Calculated properties

Compound; Space group; System; Functional; Remark; Highest phonon wavenumber at q = 0 (without LO–TO splitting) [cm⁻¹]
Ni1 Pd2 Ta1; P4/mmm; -3.6% biaxial strain in the (001) plane; HSE03; without LO-TO splitting; 264